Calculated properties

Ge3 Se12 Sn2 Zr1 [P1]
functional: PBEsol
mean electron mass: 1.13 m_e

C7H4Cl2O [P21], +3% biaxial strain in the (001) plane, other dimensions held
functional: HISS
mean electron mass: 3.63 m_e